DFT results

compound, space group, system, theory, result
BaPb4Se5, Immm, "(010) surface, 9.3 Å film", DFT-r2SCAN, computed Eg (direct) 1.473 eV
Ca₂Pd₃AuSi₄, P-4m2, "neutral Pd vacancy (site 3 of 3), 40-atom cell", WC, mean density of states in a window of roughly ±0.4 eV centred on EF 0.470 states/eV per atom